First-principles data

Compound & Space group & Case & Method & Remark & Result \\
\hline
a-HfO$_{2}$ slab with 6.7 surface OH per nm² & - & reaction O-H* + Hf(NMe2)4 → O-Hf(NMe2)3* + HNMe2 (Hf(NMe2)4 = tetrakis(dimethylamido)hafnium) at a full inhibitor layer of (dimethylamino)trimethylsilane (bound by SiMe3(NMe2) + H* → SiC3H9* + C2H7N; 2.5 per nm²), 1.19 nm² cell & ωB97M-V//r²SCAN+rVV10 & not checked against measurements; a surface atom is drawn up, over an unknown barrier; one patch of a glass that a learned potential made & ΔE, separated reactants → adsorbed products -0.68 eV; E(separated products) − E(separated reactants) -0.16 eV \\
the gas-phase reaction Rh(C5Me5)(cod) → Rh(C5Me5) + cod & - & cod: 1,5-cyclooctadiene & a collision-limit estimate on PBE0-D3(BJ) & not checked against measurements & log10 of the upper limit to the high-pressure-limit rate constant (s⁻¹) at 200 °C -20.0; log10 of the upper limit to the high-pressure-limit rate constant (s⁻¹) at 300 °C -12.9; log10 of the upper limit to the high-pressure-limit rate constant (s⁻¹) at 400 °C -7.8 \\
a-In–Ga–Zn–O with cation ratio In:Ga:Zn = 5:1:3 & - & O atom (bonded to 2 In, 1 Ga and 1 Zn; 2.47 Å from the defect) at an O vacancy (charge 0; the missing O was bonded to 1 Ga and 2 Zn; nearest metals Ga at 1.6 Å, Zn at 1.7 Å, Zn at 1.7 Å, Zn at 3.0 Å and Zn at 3.2 Å) & r2SCAN meta-GGA & such values missed their lab check; a learned potential made the glass & ¹⁷O C_Q -2.74 MHz; asymmetry parameter η of the electric field gradient tensor 0.18 \\
a-In–Ga–Zn–O with cation ratio In:Ga:Zn = 1:1:4 & - & O atom (bonded to 1 In and 3 Zn; 2.87 Å from the defect) at interstitial H (charge -1; as a hydroxyl; nearest metals In at 2.5 Å, Zn at 2.7 Å, Zn at 2.7 Å, Zn at 2.7 Å and Zn at 2.7 Å) & LAK on r²SCAN geometries & such values missed their lab check; a learned potential made the glass; metals trap two of the electrons, and in HSE06 such forms are almost never as stable as charge +1; includes a lasting rearrangement of the glass & ¹⁷O C_Q -3.33 MHz \\
c-In$_{2}$O$_{3}$ & - & Cu on the In site (CuIn), in its lowest form at each charge & HSEsol & the spin is unsure; the supercell may bias an open shell's anisotropy; not checked against measurements & (dE_f/dε_∥)_min over orientations, (001) biaxial strain, tension positive, q = +1, E$_{F}$ = E$_{VBM}$ 41 meV/%; (dE_f/dε_∥)_max over orientations, (001) biaxial strain, tension positive, q = +1, E$_{F}$ = E$_{VBM}$ 121 meV/%; strain derivative of the defect formation energy for uniaxial stress along [110] (tensile strain positive), charge state +1, E$_{F}$ at the VBM, minimum over defect orientations 10 meV/%; formation energy change per unit tensile strain under [110] uniaxial stress, highest value over orientations, q = +1, E$_{F}$ at the valence band maximum 41 meV/% \\
free-standing monolayer 2H-WTe2 & - & - & dielectric-dependent range-separated hybrid r²SCAN & - & calculated energy band gap 1.90 eV \\
amorphous InGaZnO$_{4}$ & - & O atom (bonded to 1 In, 1 Ga and 2 Zn at 1.85 to 2.35 Å), defect-free, quenched sample 3 & r²SCAN with semicore states & such values missed their lab check; a learned potential made the glass & ¹⁷O C_Q -2.85 MHz \\
SiCl3 adsorbed on Ni/Si-terminated NiSi(111) & - & - & rev-vdW-DF2 & - & shortest adsorbate-surface Si-Si bond length 2.35 Å; maximum Cl-Si bond length within the adsorbate 2.07 Å \\
α-cristobalite SiO2(101) with 4.9 single silanols per nm² & - & adsorbed product of the step O-H* + Ru(EtCp)(dmpd) → O-Ru(dmpd)* + EtCpH (dmpd = 2,4-dimethylpentadienyl), coverage 0.61 per nm² & r²SCAN on r²SCAN+rVV10 geometries & the product may have lower forms & E$_{vac}$(with adsorbate) − E$_{vac}$(without adsorbate) -0.51 eV \\
Si(100)-(2×1), with one OH and one H on each dimer, and every OH on the same side of the row & - & reaction O-H* + HfCl4 → O-HfCl3* + HCl, 1.18 nm² cell, gas at 10 Pa & transition-state theory on r²SCAN+rVV10 & this method missed its lab check on sticking probabilities & log10 of the site-normalised net rate (s⁻¹) at 150 °C, parallel reactions not considered 4.1; log10 of the site-normalised net rate (s⁻¹) at 250 °C, parallel reactions not considered 4.0; log10 of the site-normalised net rate (s⁻¹) at 350 °C, parallel reactions not considered 3.5; log10 of the site-normalised net rate (s⁻¹) at 450 °C, parallel reactions not considered 2.9 \\
LaCl$_{3}$(10$\bar{1}$0) surface & - & reaction La(NH3)2* + 3 Cl* → La vacancy + LaCl3(NH3)2(g) at a top La atom (originally bonded to 8 Cl), 1.96 nm² cell & r²SCAN+rVV10 & not checked against measurements; a state may be metastable & energy change on desorption of the etch product 4.47 eV \\
an isolated pair of neutral Br and Sr atoms & - & lowest electronic state found, head-on collision, by centre-of-mass energy & scalar-relativistic MP2 & not checked against measurements & turning-point distance for a collision energy of 1000 eV 0.625 Å; turning-point distance for a collision energy of 3000 eV 0.4423 Å \\
NH3 adsorbed on N-terminated ε-TaN(10-11) & - & - & rev-vdW-DF2 & this method missed its lab check on binding energies & harmonic-oscillator adsorption free energy at 10 Pa, 200 °C -0.53 eV; harmonic-oscillator adsorption free energy at 10 Pa, 300 °C -0.31 eV; harmonic-oscillator adsorption free energy at 10 Pa, 400 °C -0.08 eV \\
freestanding (100)-oriented Hf$_{0.5}$Zr$_{0.5}$O$_{2}$ thin film 6 cation layers thick, cut from the ferroelectric orthorhombic Pca2_1 phase & - & polar axis c, Hf and Zr in alternate planes, with 2 HCl taken up on each face per 26 Å² cell & HSE06 on r²SCAN+rVV10 geometries & not checked against measurements; sensitive to the arrangement of H; the k-mesh can miss a band edge & E$_{ea}$ relative to the bulk conduction-band edge (positively polarised face) 3.83 eV; electron affinity χ of the negatively poled surface, referenced to the bulk conduction band minimum 4.07 eV \\
Ni(CH3N(CH3)CH2CHN(CH3)CH3)Cl2 adsorbed on Ni(111) & - & - & optB88-vdW//rev-vdW-DF2 & the same calculation in rev-vdW-DF2 missed its lab check; some starts fell apart, so it may be short-lived & E$_{form}$ (ref. Ni(s), CH$_{4}$(g), NH$_{3}$(g), HCl(g), H$_{2}$(g)) 2.61 eV \\
YAG (Y3Al5O12) & Ia-3d & Ti on Y's site & HSE06 hybrid DFT & this method missed its lab check on levels & luminescence band width at 300 K for capture of an electron by the defect with charge +1 0.75 eV \\
RP-phase Sr$_{3}$Ti$_{2}$O$_{7}$ with 1 Ca_Sr per 2 f.u. & - & stress-free, space group P1, the ideal Ruddlesden-Popper cell's axes a ≤ b & r²SCAN+rVV10 & not checked against measurements; the cell is polar, so this may be a frozen ferroelectric's response; includes local shifts around the defects & polarization P from ionic displacements and formal charges 4.7 μC/cm2 \\
NiSi$_{2}$ & Fm$\bar{3}$m, cubic & Ge on the Si site (GeSi) & r²SCAN + defect scattering theory & not checked against measurements; the real crystal may never be dilute in its defects; may not be converged with the cell's size & dilute-limit defect resistivity per at.% 1.05 μΩ cm per at.% \\
Sn at the bcc Mo Σ5 (310)[001] symmetric tilt GB & - & substituting for Mo 2.1 Å from the boundary plane, one solute atom per 0.78 nm² & r2SCAN meta-GGA & this method missed its lab check & segregation energy ΔE$_{seg}$ from a bulk Mo substitutional site (negative if bound) -0.29 eV \\
Cl- and NH-capped β-Si$_{3}$N$_{4}$(0001) (6.0 and 6.0 sites/nm², respectively) & - & reaction Mo(CO)6 → Mo(CO)5* + CO, 1.50 nm² cell & rev-vdW-DF2//r²SCAN+rVV10 & r2SCAN+rVV10 missed its lab check on barriers & activation barrier from the adsorbed state 1.57 eV; ΔE‡ relative to the separated reactants 1.25 eV \\
As$_{2}$Se$_{3}$ & C2/m, monoclinic & W on the As site (WAs), on the 4i site with 6 Se neighbours at a mean 2.68 Å & r²SCAN+rVV10 & the spin is unsure & number of unpaired electrons (q = +3) 0.0; number of unpaired electrons (q = +1) 2; number of unpaired electrons (q = 0) 1; number of unpaired electrons (q = -4) 1; W local moment for q = +1 (PAW sphere) 1.51 μ_B; W local moment for q = 0 (PAW sphere) 0.92 μ_B \\
(Zn, Ti)-codoped w-AlN with Zn on 8.33% and Ti on 8.33% of cation sites & - & (0001) film at +2% biaxial strain, one quasi-random Al40Zn4Ti4N48 cell & DFT-LDA & not checked against measurements & static dielectric constant perpendicular to c at fixed strain 9.50; static k value along c at fixed strain 13.08 \\
cubic SrTiO$_{3}$ & Pm$\bar{3}$m, cubic & Co on the Ti site (CoTi) & r2SCAN meta-GGA & - & shortest Co–O bond length, q = -3 2.03 Å; Co off-site displacement, q = -3 0.00 Å \\
TiAl & P4/mmm, tetragonal & aluminum atoms randomly occupying titanium lattice sites, 2.9 per 100 lattice sites, or 6% of the Ti sites & DFT (PBEsol) & - & crystallographic density D$_{x}$ 3.88 g cm⁻³; volume dilatation referred to a perfect lattice of as many sites (uncertain by no less than 0.5 percentage points) -0.1 % \\